| formula | system | theory | remark | average high-frequency dielectric constant ε_∞ |
|---|---|---|---|---|
| vacancy-compensated Cd-doped Hf₀.₅Zr₀.₅O₂ (monoclinic, P21/c) with 9.38% Cd on cation sites and 4.69% vacancies on O sites | zero external stress, random alloy modelled by one Zr₁₅Hf₁₄Cd₃O₆₁ SQS | r²SCAN | not checked against measurements | 4.61 |
| Ba-substituted polar orthorhombic Hf₀.₂₅Zr₀.₇₅O₂ with Ba on 6.25% of cation sites and 3.12% of the O sites vacant to compensate it | zero external stress, random alloy modelled by one Zr₂₃Hf₇Ba₂O₆₂ SQS | PBEsol | not checked against measurements | 5.35 |
| tetragonal (P42/nmc) phase of ZrO₂ doped with Ba on 6.25% of cation sites, with 3.12% of the O sites vacant for charge compensation | epitaxially strained to the (001) plane of the polar phase at 0% biaxial strain, in its own lowest-energy orientation, single Zr₃₀Ba₂O₆₂ SQS | PBEsol | not checked against measurements; the tetragonal cell is distorted, and is tetragonal only on average | 5.48 |
| tetragonal (P42/nmc) phase of ZrO₂ doped with Nd on 18.8% of cation sites, with 4.69% of the O sites vacant for charge compensation | zero external stress, random alloy modelled by one Zr₂₆Nd₆O₆₁ SQS | PBEsol | not checked against measurements; the tetragonal cell is distorted, and is tetragonal only on average; nearer to cubic than to tetragonal | 5.36 |
| tetragonal ZrO₂:La,Nb (P42/nmc, 6.25% La and 6.25% Nb relative to all cations) | epitaxially strained to the (001) plane of the polar phase at -2% biaxial strain, in its own lowest-energy orientation, single Zr₂₈La₂Nb₂O₆₄ SQS | PBEsol | not checked against measurements | 5.62 |
| monoclinic (P21/c) Hf0.75Zr0.25O2 with La on 6.25% of the cation sites and compensating vacancies on 1.56% of the O sites | stress-free, one quasi-random Hf23Zr7La2O63 cell | PBEsol | not checked against measurements | 5.02 |
| tetragonal (P42/nmc) HfO2 with Si on 6.25% of the cation sites | clamped to the polar phase's (111) plane at -3% biaxial strain, in its own lowest orientation, one quasi-random Hf30Si2O64 cell | PBEsol | not checked against measurements; the tetragonal cell is distorted, and is tetragonal only on average | 4.95 |
| tetragonal ZrO₂ (P42/nmc) | pinned to the (011) surface mesh of the polar phase at 0% biaxial strain, own lowest-energy film orientation | LDA | not checked against measurements | 5.55 |
| tetragonal HfO₂ (P42/nmc) whose O sites are 6.25% vacant, uncompensated | variable-cell relaxation to zero stress, Hf₃₂O₆₀ supercell | r²SCAN+rVV10 | not checked against measurements; the tetragonal cell is distorted, and is tetragonal only on average | 5.73 |
| tetragonal (P42/nmc) Hf0.5Zr0.5O2 with Y on 6.25% of the cation sites, compensating vacancies on 1.56% of the O sites and uncompensated vacancies on 1.56% of the O sites | stress-free, one quasi-random Hf15Zr15Y2O62 cell | r²SCAN+rVV10 | not checked against measurements | 5.05 |
| P21/c-phase Hf₀.₅Zr₀.₅O₂ doped with niobium (12.5% of cation sites), charge-balanced by cation vacancies (3.12% of cation sites) | zero external stress, random alloy modelled by one Zr₁₄Hf₁₃Nb₄O₆₄ SQS | LDA | not checked against measurements | 5.31 |
| tetragonal (P42/nmc) ZrO2 with Al on 6.25% of the cation sites and compensating vacancies on 1.56% of the O sites | clamped to the polar phase's (001) plane at 0% biaxial strain, in its own lowest orientation, one quasi-random Zr30Al2O63 cell | PBEsol | not checked against measurements | 5.38 |
| tetragonal (P42/nmc) HfO2 with Dy on 12.5% of the cation sites and compensating vacancies on 3.12% of the O sites | stress-free, one quasi-random Hf28Dy4O62 cell | r²SCAN | not checked against measurements; the tetragonal cell is distorted, and is tetragonal only on average; the cell is held, and may deform if free | 4.63 |
| tetragonal P42/nmc ZrO₂ with Si substituting 12.5% of the cations | zero external stress, random alloy modelled by one Zr₂₈Si₄O₆₄ SQS | LDA | not checked against measurements; the tetragonal cell is distorted, and is tetragonal only on average | 5.27 |
| HfO₂:Sc,W (6.25 and 3.12 cat%, respectively) in the monoclinic P21/c phase | zero external stress, random alloy modelled by one Hf₂₉Sc₂WO₆₄ SQS | PBEsol | not checked against measurements | 5.05 |
| tetragonal (P42/nmc) HfO2 with Ta on 12.5% of the cation sites and N on 6.25% of the anion sites | stress-free, one quasi-random Hf28Ta4O60N4 cell | PBEsol | not checked against measurements; the tetragonal cell is distorted, and is tetragonal only on average | 5.45 |
| polar orthorhombic (Pca21) Hf0.5Zr0.5O2 with Ga on 6.25% of the cation sites, Sc on 6.25% of the cation sites and compensating vacancies on 3.12% of the O sites | stress-free, one quasi-random Hf14Zr14Ga2Sc2O62 cell | LDA | not checked against measurements; a more distorted form of the stress-free polar phase is lower | 5.21 |
| tetragonal (P42/nmc) phase of Hf₀.₅Zr₀.₅O₂ doped with Ba on 3.12% of cation sites, with 1.56% of the O sites vacant for charge compensation | epitaxially strained to the (001) plane of the polar phase at -1% biaxial strain, in its own lowest-energy orientation, single Zr₁₆Hf₁₅BaO₆₃ SQS | LDA | not checked against measurements; the tetragonal cell is distorted, and is tetragonal only on average | 5.35 |
| tetragonal (P42/nmc) ZrO2 with Sn on 25% of the cation sites | stress-free, one quasi-random Zr24Sn8O64 cell | PBEsol | not checked against measurements; the tetragonal cell is distorted, and is tetragonal only on average | 5.38 |
| tetragonal (P42/nmc) ZrO2 with Nb on 3.12% of the cation sites and N on 1.56% of the anion sites | stress-free, one quasi-random Zr31NbO63N cell | r²SCAN+rVV10 | not checked against measurements | 5.19 |
| Pca2_1 Hf₀.₅Zr₀.₅O₂:(La,Ge) with 12.5% La and 6.25% Ge on the cation sublattice and 3.12% charge-compensating V_O on the O sublattice | zero external stress, random alloy modelled by one Hf₁₃Zr₁₃La₄Ge₂O₆₂ SQS | HSE06 | not checked against measurements; the polar phase is strongly distorted | 4.39 |
| dual cation-doped m-HfO₂ (P21/c) with Al on 6.25% and Y on 6.25% of cation sites and charge-compensating vacancies on 3.12% of O sites | zero external stress, random alloy modelled by one Hf₂₈Al₂Y₂O₆₂ SQS | r²SCAN | not checked against measurements | 4.37 |
| monoclinic (P21/c) HfO2 with Ce on 12.5% of the cation sites, with the dopants clustered on neighbouring sites | stress-free, Hf28Ce4O64 cell | r²SCAN | not checked against measurements | 4.80 |
| tetragonal (P42/nmc) phase of HfO₂ doped with In on 18.8% of cation sites, with 4.69% of the O sites vacant for charge compensation | zero external stress, random alloy modelled by one Hf₂₆In₆O₆₁ SQS | PBEsol | not checked against measurements; the tetragonal cell is distorted, and is tetragonal only on average | 5.09 |
| Sm-substituted polar orthorhombic ZrO₂ with Sm on 6.25% of cation sites and 1.56% of the O sites vacant to compensate it | zero external stress, random alloy modelled by one Zr₃₀Sm₂O₆₃ SQS | r²SCAN+rVV10 | not checked against measurements | 5.00 |
| tetragonal HfO₂:Y,Ta (P42/nmc, 12.5% Y and 12.5% Ta relative to all cations) | zero external stress, random alloy modelled by one Hf₂₄Y₄Ta₄O₆₄ SQS | LDA | not checked against measurements; the tetragonal cell is distorted, and is tetragonal only on average | 5.22 |
| tetragonal (P42/nmc) phase of HfO₂ doped with Ca on 3.12% of cation sites, with 1.56% of the O sites vacant for charge compensation | epitaxially strained to the (001) plane of the polar phase at -2% biaxial strain, in its own lowest-energy orientation, single Hf₃₁CaO₆₃ SQS | r²SCAN | not checked against measurements | 4.71 |
| vacancy-compensated Bi-doped Hf₀.₅Zr₀.₅O₂ (monoclinic, P21/c) with 12.5% Bi on cation sites and 3.12% vacancies on O sites | zero external stress, random alloy modelled by one Hf₁₄Zr₁₄Bi₄O₆₂ SQS | HSE06 | not checked against measurements | 4.51 |
| P42/nmc ZrO₂ containing 3.12 cation% Ca, compensating O vacancies on 1.56% and further uncompensated O vacancies on 3.12% of the O sites | zero external stress, random alloy modelled by one Zr₃₁CaO₆₁ SQS | r²SCAN | not checked against measurements | 5.47 |
| Pca2₁ ZrO₂ with In on 6.25% and Nb on 6.25% of the cation sites | zero external stress, random alloy modelled by one Zr₂₈In₂Nb₂O₆₄ SQS | PBEsol | not checked against measurements | 5.60 |
| Pca2_1 Hf₀.₅Zr₀.₅O₂:(Al,Ga) with 3.12% Al and 3.12% Ga on the cation sublattice and 1.56% charge-compensating V_O on the O sublattice | zero external stress, random alloy modelled by one Hf₁₅Zr₁₅AlGaO₆₃ SQS | r²SCAN | not checked against measurements | 4.79 |
| tetragonal HfO₂:Lu,Ta (P42/nmc, 6.25% Lu and 6.25% Ta relative to all cations) | zero external stress, random alloy modelled by one Hf₂₈Lu₂Ta₂O₆₄ SQS | PBEsol | not checked against measurements; the tetragonal cell is distorted, and is tetragonal only on average | 5.18 |